CH3CH(CH3)OH* → CH3CH(CH3)O* + H* on Mo(110) precovered with 5.3 Br/nm², slab area 1.12 × 10⁻¹⁴ cm² per cell by harmonic transition-state theory on r2SCAN+rVV10//rev-vdW-DF2 (remark: the same calculation in rev-vdW-DF2 missed its lab check on clean surfaces' barriers; any barrier to entering the layer is left out; may be too fast, as any rise to the separated fragments isn't counted) -> base-10 logarithm of the reaction probability per incident gas molecule at 300 °C, if not blocked by the layer -0.1